First-principles data

Calculations on a Si dangling bond (backed by three Si, a model of the Pb1 centre) (charge +1; 1.4 Å into the Si from the interface; nearest its centre are Si at 0.0 Å, Si at 2.3 Å and Si at 2.3 Å) in a stack of Si(001)–SiO2 interface model 3 with PBEsol on HSE06 geometries (remark: atoms' shifts narrowly missed their lab check; one small model of the interface) yield an initial-state Si 2p binding-energy shift caused by the defect (one atom 3.3 Å from the defect's centre) of 0.51 eV, an initial-state O 1s binding-energy shift caused by the defect (mean over 2 atoms 3.3 Å from the defect's centre) of 0.48 eV, an initial-state O 1s binding-energy shift caused by the defect (one atom 3.6 Å from the defect's centre) of 0.40 eV, an initial-state Si 2p binding-energy shift caused by the defect (one atom 3.7 Å from the defect's centre) of 0.35 eV, an initial-state Si 2p binding-energy shift caused by the defect (one atom 3.8 Å from the defect's centre) of 0.39 eV and an initial-state O 1s binding-energy shift caused by the defect (one atom 3.8 Å from the defect's centre) of 0.35 eV.